DFT results

crystal; method; remark; reaction threshold energy from thermochemistry at 0 K [eV]
gas-phase dissociative ionization e⁻ + GaH2(OSiMe3) → GaH2 + OSiMe3⁺ (rearranged) + 2 e⁻; PBE0-D3(BJ)//ωB97X-D3(BJ); not checked against measurements; 10.61
electron-impact cracking of RuH(CO)4 gas to Ru(CO)4⁺ + H + 2e⁻; PBE0-D3(BJ)//ωB97X-D3(BJ); not checked against measurements; 9.76